At the r²SCAN level, GaBAs2 (P3m1) (+2.4% biaxial strain in the (0001) plane) shows a volume of 18.9 Å^3/atom.
At the PBEsol+D3 level, carbon dioxide (Pna2₁, no. 33) shows an E_form of -1.16 eV atom⁻¹.